Computed values

wurtzite AlN (P63mc), Ga on Al's site next to Li on Al's site, charge +1, spin 3/2, about Cs symmetry, nucleus: N with 3 Al at 1.87 Å and 1 Li at 2.01 Å, 3.28 Å from the atom with the most spin | HSE06 | net p spin on the atom (in its PAW sphere): 0.184 electrons
O1 Zn1, palladium-for-zinc substitution (Pd(Zn)), charge +2, spin 1, about C3v symmetry, nucleus: Zn with 4 O at 1.94 to 2.01 Å, 3.37 Å from the atom with the most spin, mean of 6 alike | PBEsol on HSE06 geometries | quadrupole coupling eQVzz/h of ⁶⁷Zn: 16.3 MHz | net spin on the atom (in its Voronoi cell): 0.018 electrons
ZrCl4 adsorbed on β-Si3N4(0001) with 6.0 Cl and 6.0 NH per nm², coverage 0.67 per nm², intact | r2SCAN+rVV10 | net Bader charge on the adsorbate: 0.01 e | vacuum level shift on adsorption: 0.03 eV
GaAl3P4 (P-43m), Mn on Ga's site, an ordered alloy, with the pure elements as reservoirs | r2SCAN with HSE06 band edges (remark: not checked against measurements) | formation energy with Fermi level in mid gap: 0.69 eV | most stable charge with Fermi level in mid gap: -1 e